Rb₃CeBi₃S₈ (R3̄m)
functional: r2SCAN
r2SCAN gap without the coupling: 1.16 eV